Crystal	System	Theory	Remark	Quadrupole coupling C_Q of ⁷¹Ga [MHz]
amorphous InGaZnO4 of low density (5.24 g/cm³)	Ga atom (bonded to 4 O at 1.85 to 1.88 Å), defect-free, quenched sample 1	LAK on r²SCAN geometries	such values missed their lab check; a learned potential made the glass	4.7